DFT results

r2SCAN+rVV10 gives the (11-20) surface of NiFe (P-6m2, No. 187) (4.9 Å thick film) a net magnetic moment μ of 1.90 Bohr magnetons per atom.

DFT (PBEsol) predicts that a (111) film of cobalt disilicide (roughly 12 Å in thickness, outermost Si sites occupied by V) has a net magnetic moment μ of 0.03 Bohr magnetons per atom.

BLYP gives a (001) film of FeCoNi (thickness t ≈ 12 Å (ordered-cell indices)) a net magnetic moment μ of 1.69 Bohr magnetons per atom.

DFT (PBEsol) gives the (010) surface of MgFeF4 (Cmmm, No. 65) (10.3 Å thick film) a net magnetic moment μ of 0.67 Bohr magnetons per atom.